## bare Si(100) slab with p(2×2) dimer buckling, O atom (bonded to C, and to Si of the surface) of intact adsorbed HCHO, adsorption density 0.85 nm⁻²
r2SCAN ΔSCF on r2SCAN+rVV10 geometries results
core-level O 1s binding energy (from the vacuum level of the adsorbate-free surface, calibrated to one measured line): 536.19 eV

## adsorbate-free Al (111) facet, O atom (bonded to Mo, and to Al of the surface; one of 2 alike) of intact adsorbed MoO2Cl2, adsorption density 0.91 nm⁻²
RPBE ΔSCF on r2SCAN+rVV10 geometries results
remark: its lab check passed, but had no case like this; partly dissociated, with a bond stretched by over 18%; at best metastable, as a reacted form is lower
core-level O 1s binding energy (from the Fermi level, calibrated to one measured line): 529.53 eV

## hydroxylated monoclinic HfO2(-111), with 2.3 terminal OH and 2.3 bridging OH per nm², O atom (bonded to C, and to Hf of the surface; O-C 1.28 Å, O-surface Hf 2.22 Å) of intact adsorbed Mo(CO)6, coverage 0.76 per nm²
HSE06 ΔSCF on r2SCAN+rVV10 geometries results
remark: its lab check passed, but had no case like this; a bond of the surface opens
core-level O 1s binding energy (from the vacuum level of the adsorbate-free surface, calibrated to one measured line): 536.48 eV
core-level O 1s binding-energy shift (relative to the substrate's own line): 1.29 eV

## (2×2)-O/Ru(0001) (0.25 ML, hcp hollow), surface O atom (bonded to 2 Ru, and to Hf of the adsorbate; 0.5 Å above the adsorbate-free surface's top heavy atom) beside intact adsorbed HfBr4, adsorption density 0.99 nm⁻²
RPBE ΔSCF on r2SCAN+rVV10 geometries results
remark: its lab check passed, but had no case like this; partly dissociated, with a bond stretched by over 18%; a bond of the surface opens
core-level O 1s binding energy (from the Fermi level, calibrated to one measured line): 530.02 eV

## clean MgO(100) slab, surface O atom (bonded to 5 Mg, and to Zn of the adsorbate; 0.1 Å above the adsorbate-free surface's top heavy atom) beside intact adsorbed ZnEt2, adsorption density 0.71 nm⁻²
r2SCAN ΔSCF on r2SCAN+rVV10 geometries results
remark: its lab check passed, but had no case like this
core-level O 1s binding energy (from the vacuum level of the adsorbate-free surface, calibrated to one measured line): 534.07 eV
core-level O 1s binding-energy shift (relative to the substrate's own line): 0.20 eV
initial-state part of the O 1s shift (relative to the substrate's own line): 0.61 eV
final-state (screening) part of the O 1s shift (relative to the substrate's own line): -0.41 eV

## adsorbate-free W (110) facet, O atom (in C8H10O2Ru; bonded to C, and to 2 W of the surface) of the adsorbed product of the step Ru(dmbd)(CO)3 → Ru(dmbd)(CO)2* + CO* (dmbd = 2,3-dimethylbutadiene), adsorption density 0.88 nm⁻²
PBEsol ΔSCF on r2SCAN+rVV10 geometries results
remark: its lab check passed, but had no case like this; the product may have lower forms
core-level O 1s binding energy (from the Fermi level, calibrated to one measured line): 531.67 eV

## hydroxylated bixbyite In2O3(111) surface with 3.4 bridging OH groups per nm², O atom (in CH3O3S; bonded to S, and to In of the surface; one of 3 alike) of the adsorbed product of the step OH* + MeSO3H → O3SMe* + H2O, adsorption density 0.56 nm⁻²
HSE06 ΔSCF on r2SCAN+rVV10 geometries results
remark: its lab check passed, but had no case like this; the product may have lower forms
core-level O 1s binding energy (from the vacuum level of the adsorbate-free surface, calibrated to one measured line): 536.85 eV
core-level O 1s binding-energy shift (relative to the substrate's own line): 3.02 eV

## hydroxylated α-cristobalite SiO2(101) (single silanols, 4.9 OH/nm²), surface O atom (bonded to H and Si, and to B of the adsorbate; donating an H bond to O; level with the adsorbate-free surface's top heavy atom) beside intact adsorbed BF3, adsorption density 0.61 nm⁻²
HSE06 ΔSCF on r2SCAN+rVV10 geometries results
remark: its lab check passed, but had no case like this
core-level O 1s binding energy (from the vacuum level of the adsorbate-free surface, calibrated to one measured line): 540.24 eV
core-level O 1s binding-energy shift (relative to the substrate's own line): 2.29 eV

## clean C54-TiSi2(001), O atom (in ClMoO2; bonded to Mo, and to Si and Ti of the surface) of reacted MoO2Cl2 (split into ClMoO2 (on Si and Ti) and Cl (on Ti)), adsorption density 0.64 nm⁻²
PBEsol ΔSCF on r2SCAN+rVV10 geometries results
remark: its lab check passed, but had no case like this; the thin slab distorts; the surface is metastable, as it has a lower form; other products may be lower
core-level O 1s binding energy (from the Fermi level, calibrated to one measured line): 530.71 eV

## bare α-Al2O3(0001), O atom (bonded to C, and to Al of the surface; accepting an H bond from O) of intact adsorbed hexafluoroacetylacetone (enol), coverage 0.73 per nm²
PBEsol ΔSCF on r2SCAN+rVV10 geometries results
remark: its lab check passed, but had no case like this; at best metastable, as a reacted form is lower; a bond of the surface opens
core-level O 1s binding energy (from the vacuum level of the adsorbate-free surface, calibrated to one measured line): 537.46 eV
core-level O 1s binding-energy shift (relative to the substrate's own line): 2.00 eV

## pristine (-111) facet of m-ZrO2, surface O atom (bonded to 3 Zr, and to Hf of the adsorbate; 0.4 Å below the adsorbate-free surface's top heavy atom) beside intact adsorbed Hf(NEtMe)4, adsorption density 0.75 nm⁻²
r2SCAN ΔSCF on r2SCAN+rVV10 geometries results
remark: its lab check passed, but had no case like this
core-level O 1s binding energy (from the vacuum level of the adsorbate-free surface, calibrated to one measured line): 534.95 eV
core-level O 1s binding-energy shift (relative to the substrate's own line): -0.19 eV
initial-state part of the O 1s shift (relative to the substrate's own line): -0.12 eV
final-state (screening) part of the O 1s shift (relative to the substrate's own line): -0.07 eV

## Ir(111)-(2×2) with 0.25 ML of O in fcc sites, O atom (bonded to H, and to Ir of the surface) of intact adsorbed OH, adsorption density 0.98 nm⁻²
PBEsol ΔSCF on r2SCAN+rVV10 geometries results
core-level O 1s binding energy (from the Fermi level, calibrated to one measured line): 529.66 eV

## bare non-crystalline InGaZnO4, surface O atom (bonded to Ga, and to C of the adsorbate; 0.4 Å above the adsorbate-free surface's top heavy atom) beside intact adsorbed CoCp(CO)2, adsorption density 0.86 nm⁻²
PBEsol ΔSCF on r2SCAN+rVV10 geometries results
remark: its lab check passed, but had no case like this; one small patch, and a learned potential made the glass; a bond of the surface opens
core-level O 1s binding energy (from the vacuum level of the adsorbate-free surface, calibrated to one measured line): 537.44 eV
core-level O 1s binding-energy shift (relative to the substrate's own line): 1.36 eV

## orthorhombic Hf0.5Zr0.5O2 between W(001) electrodes with 6.0 more O per nm², O atom (bonded to 1 W at 2.02 Å and 2 Hf at 2.11 to 2.32 Å; 1.7 Å into the orthorhombic Hf0.5Zr0.5O2 from the electrode's outer plane that the polarization points away from) in a stack
r2SCAN ΔSCF results
remark: atoms' shifts narrowly missed their lab check; one small model of the interface; the stack has a lower, rebuilt form; the oxide's binding energies are probably too high
core-level O 1s binding energy (from the Fermi level, calibrated to one measured line): 530.02 eV

## TiN(001)/a-HfO2/TiN(001) MIM structure with 5.2 added oxygen atoms per nm², O atom (bonded to 4 Hf at 2.03 to 2.54 Å; 0.2 Å from the defect's centre; 4.2 Å into the amorphous HfO2 from the electrode's outer plane) at an O vacancy (4.2 Å into the amorphous HfO2 from the electrode's outer plane) in a stack
r2SCAN ΔSCF results
remark: atoms' shifts narrowly missed their lab check; one small model of the interface; the stack has a lower, rebuilt form; includes a wider rearrangement of the stack; atoms move off their sites; the defect has rebonded away from its first site; the oxide's binding energies are probably too high
core-level O 1s binding energy (from the Fermi level, calibrated to one measured line): 530.43 eV

## hydroxylated w-ZnO(0001) with a bridging OH coverage of 5.6 nm⁻², surface O atom (bonded to H and 2 Zn; accepting an H bond from O, donating an H bond to O; 0.2 Å above the adsorbate-free surface's top heavy atom; one of 2 alike) beside intact adsorbed EtOH, adsorption density 0.92 nm⁻²
HSE06 ΔSCF on r2SCAN+rVV10 geometries results
remark: the slab has an unscreened polarization field; the slab's own field lowers the top's lines by roughly 0.2 eV against the substrate's; at best metastable, as a reacted form is lower; a bond of the surface opens
core-level O 1s binding energy (from the vacuum level of the adsorbate-free surface, calibrated to one measured line): 533.87 eV
core-level O 1s binding-energy shift (relative to the substrate's own line): 0.75 eV